Q: What does r²SCAN+rVV10 give for the polar Pca2₁ phase of ZrO2 with 3.12 cat.% Ga and 3.12 cat.% Ta (zero external stress, one Zr30GaTaO64 SQS supercell, one domain, index 1 for the long axis and 3 for the polar axis, pointing along P relative to fluorite) (remark: not checked against measurements)?
A: The piezoelectric constant e33 is -1.79 C/m², the piezoelectric constant e31 is -2.10 C/m², the piezoelectric constant e32 is -2.09 C/m², the piezoelectric constant e15 is -0.31 C/m² and the piezoelectric constant e24 is 0.78 C/m².

Q: What does r²SCAN give for B20 CoSi [P213] (r2SCAN structure)?
A: The ballistic conductance per area (across the (001) plane) is 0.0652 ×10¹⁵ S/m², the ballistic conductance per area (across the (110) plane) is 0.0656 ×10¹⁵ S/m² and the ballistic conductance per area (across the (111) plane) is 0.0670 ×10¹⁵ S/m².

Q: What does optB88-vdW//r²SCAN+rVV10 give for the reaction O-H* + MoOCl4 → O-MoCl4(OH)* on native oxide of tungsten, modeled as amorphous WO3 with 4.1 OH per nm² (supercell area of 1.46 nm²) (remark: not checked against measurements; one patch of a glass that a learned potential made; other bonds change too)?
A: The reaction energy (from the separated reactants to the adsorbed products) is -0.45 eV.

Task: estimate the r²SCAN+rVV10 with HSE06 band edges result for the Zn_Sb defect in rhombohedral Sb2Te3 (growth conditions chosen to minimise the dopant's formation energy, chemical potentials of -1.07 eV (Zn) and -0.33 eV (Sb) referenced to the elements) (remark: an unsure finite-size correction; not checked against measurements).
Answer: formation energy with Fermi level at valence band top (charge -1) 0.50 eV and formation energy with Fermi level in mid gap 0.29 eV

Q: What does transition-state theory on HSE06-D3(BJ)//r²SCAN+rVV10 give for W(CO)6 adsorbed on a-Si3N4 slab terminated by NH2 (4.3 nm⁻²) and NH (4.3 nm⁻²) (A = 1.16 nm², P = 10 Pa) (remark: not checked against measurements; one patch of a glass that a learned potential made; the slab has a lower form)?
A: The log10 of the equilibrium fractional coverage by the intact molecule, ignoring reactions (250 °C) is -6.9.

Task: estimate the RPBE result for CoSi2 [Fm-3m] (fluorite-type structure, in uniaxial strain normal to (111), lateral lattice held).
Answer: true tensile stress (at 1.2% tensile strain) 3.28 GPa, true tensile stress (at 3% tensile strain) 7.67 GPa, true tensile stress (at 6% tensile strain) 13.1 GPa, true tensile stress (at 9% tensile strain) 15.6 GPa, true tensile stress (at 12% tensile strain) 17.8 GPa and true tensile stress (at 15% tensile strain) 21.3 GPa

Q: What does ωB97M-V//r²SCAN+rVV10 give for the reaction EtOH → OEt* + H* (by O-H scission; EtOH = ethanol) on amorphous MoO3 with an OH density of 4.1 nm⁻², as a model of native Mo oxide (supercell area of 1.46 nm²) (remark: r2SCAN+rVV10 missed its lab check on barriers; a lower path may exist; one patch of a glass that a learned potential made)?
A: The activation barrier (from the adsorbed state) is 1.17 eV and the transition-state energy (relative to the separated reactants) is 0.15 eV.

Task: estimate the r²SCAN + Boltzmann transport with a constant relaxation time result for CrB-type ScSi [Cmcm] (r2SCAN-optimized geometry with lattice parameters c < a < b) (remark: this method missed its lab check on Hall coefficients for a constant mean free path; so anisotropic that a polycrystal's value can lie far from the mean).
Answer: ordinary weak-field Hall coefficient at 295 K (negative if electron-like) (field along a) 0.459 ×10⁻¹⁰ m³/C, ordinary weak-field Hall coefficient at 295 K (negative if electron-like) (field along b) 3.42 ×10⁻¹⁰ m³/C, ordinary weak-field Hall coefficient at 295 K (negative if electron-like) (field along c) 8.10 ×10⁻¹⁰ m³/C and ordinary weak-field Hall coefficient at 295 K (negative if electron-like) (averaged over directions) 3.99 ×10⁻¹⁰ m³/C

Q: What does rev-vdW-DF2 give for SiHI adsorbed on Si-terminated MnP-type RhSi(011) (axes b < a < c)?
A: The shortest bond from adsorbate Si to surface Rh is 2.33 Å, the shortest bond from adsorbate I to surface Si is 2.82 Å, the Si-H bond length within the adsorbate is 1.50 Å and the Si-I bond length within the adsorbate is 2.64 Å.

Q: What does r²SCAN ΔSCF on r²SCAN+rVV10 geometries give for a C atom (bonded to 3 H and Si; one of 3 alike) of intact adsorbed SiMe3(NEt2) on pristine ruthenium (0001) substrate (at a coverage of 0.99/nm²) (remark: not checked against measurements)?
A: The initial-state part of the C 1s shift (relative to C bonded to 3 H and Si in gaseous SiMe3(NEt2), after adding the adsorbate-free surface's work function) is 1.95 eV.

Task: estimate the HSE06 on r²SCAN+rVV10 geometries result for layered hexagonal ZnO alloyed with Li and Ga (4.17% and 4.17% of the cation sublattice, respectively), flat layers imposed (0 GPa, Zn44Li2Ga2O48 quasirandom supercell, single configuration) (remark: not checked against measurements).
Answer: highest filled level relative to the wurtzite phase's (aligned at the anions) -0.04 eV and lowest empty level relative to the wurtzite phase's (aligned at the anions) 0.04 eV

Task: estimate the r²SCAN-D4/SMD//B3LYP-D4 with 12 explicit outer waters result for the aqueous equilibrium [Zn(H2O)6]²⁺ + C7H5N2⁻ ⇌ [Zn(C7H6N2)(OH)(H2O)2]⁺ + 3 H2O (ligand, in any protonation state: benzimidazole) (remark: the same calculation in ωB97M-V/SMD missed its lab check; the method's mean absolute error on like measurements is 1.9 log units).
Answer: log10 of the binding constant at 25 °C 9.6

Task: estimate the PBEsol result for tetragonal NiRhAs [P4/nmm] (crystal structure from r2SCAN).
Answer: mean Fermi velocity 6.20 ×10⁵ m/s

Task: estimate the rev-vdW-DF2//r²SCAN+rVV10 result for the removal of one surface atom as Pt(g) on Br/Pt(111) with 3.7 Br atoms nm⁻² adsorbed on the originally clean surface (cell area 0.80 nm²) (remark: not checked against measurements; an upper bound).
Answer: removal energy (at the easiest site found, with any ligands taken from the surface) 6.20 eV

Task: estimate the r²SCAN+rVV10 result for the reaction SiH2(g) → SiH2* (addition to dangling bonds; the Si atom bridges the two sites) at two bonded surface atoms (bare Ge and bare Ge) on otherwise H-covered Ge(110) (1.36 nm² cell) (remark: not checked against measurements; a structure isn't fully relaxed).
Answer: reaction energy (from the separated reactants to the product) -2.88 eV

Task: estimate the ωB97M-V/SMD//B3LYP-D4 with no outer waters and a literature proton hydration energy result for the aqueous equilibrium [Pd(NH2OH)(H2O)3]²⁺ ⇌ [Pd(NH2OH)(OH)(H2O)2]⁺ + H⁺ (ligand, in any protonation state: hydroxylamine) (remark: this method missed its lab check; the method's mean absolute error on like measurements is 4.1 log units).
Answer: pKa at 25 °C -2.9 and standard Gibbs energy of reaction at 25 °C -16.8 kJ/mol

Q: What does B2GP-PLYP-D3(BJ)//ωB97X-D3(BJ) give for the gas-phase dissociative electron attachment e⁻ + AsH2(NEtMe) → AsH(NEtMe) + H⁻ (remark: not checked against measurements)?
A: The thermochemical threshold energy at 0 K is 2.22 eV.

Task: estimate the ωB97M-V//ωB97X-D3(BJ) result for the gas-phase ion-pair formation e⁻ + InH3(py) → InH3⁻ + pyridine⁺ + e⁻ (py: pyridine) (remark: not checked against measurements).
Answer: thermochemical threshold energy at 0 K 9.41 eV

Q: What does r²SCAN+rVV10//rev-vdW-DF2 give for an adlayer of N(CH3)3 on Rh(111) (1.01 nm² cell) (remark: at best metastable in rev-vdW-DF2; the slab's lower magnetic state isn't used)?
A: The mean adsorption energy per adsorbate (negative if bound) (4.0 per nm²) is -0.94 eV.

Q: What does PBEsol give for the head-to-tail 90° domain wall on (101) in polar orthorhombic (Pca21) Hf0.5Zr0.5O2 (a twin that exchanges a and c, by the operation (c,b,a), cations ordered in planes that alternate along b) (remark: not checked against measurements)?
A: The wall energy is 342.5 mJ/m², the barrier for the whole wall to move one step (with oxygen staying in its cation tetrahedron) is 143.0 mJ/m² and the change in polarization across the wall (with oxygen staying in its cation tetrahedron) is 75.7 μC/cm².

Task: estimate the PBEsol + Boltzmann transport with a constant mean free path result for orthorhombic LuPdGa [Pnma] (r²SCAN geometry, b < a < c setting) (remark: not checked against measurements).
Answer: transverse orbital magnetoresistance Δρ/ρ (averaged over three axes, with field times mean free path at 100 T nm) 2.3 %, transverse orbital magnetoresistance Δρ/ρ (averaged over three axes, with field times mean free path at 1000 T nm) 51 %, longitudinal orbital magnetoresistance Δρ/ρ (averaged over three axes, with field times mean free path at 100 T nm) 1.3 % and longitudinal orbital magnetoresistance Δρ/ρ (averaged over three axes, with field times mean free path at 1000 T nm) 21 %

Task: estimate the rev-vdW-DF2//r²SCAN+rVV10 result for bis(tert-butylimido)bis(dimethylamido)molybdenum adsorbed on a full inhibitor layer of butylphosphonic acid (bound by BuPO3H2 → PC4H10O3* + ½ H2; 5.6 per nm²) on pristine TiN(100) (supercell area of 1.78 nm²) (remark: not checked against measurements; its electronic state is in doubt).
Answer: molecular adsorption energy (negative if bound) -0.51 eV

Task: estimate the r²SCAN+rVV10 result for a single H adatom on bare rutile TiO2(110) (remark: may depend on the cell and k-mesh; depends on the slab's thickness).
Answer: distance to the nearest O atom (at the easiest hop's saddle) 1.14 Å, height above the clean surface's outermost atom (at the easiest hop's saddle) -0.20 Å, Bader charge (at the easiest hop's saddle) 0.62 e and magnitude of its Hirshfeld spin moment (at the easiest hop's saddle) 0.00 μB

Q: What does HSE06 give for H added to a threefold-coordinated Si atom (bonded to three C) near the interface of SiO2 with the polar surfaces of 4H-SiC (model 3) (0.7 Å deep in 4H-SiC, interface 1, Si-face (0001) 4H-SiC/SiO2) (remark: one site in one model)?
A: The net spin moment (charge state 0) is 0.00 μB.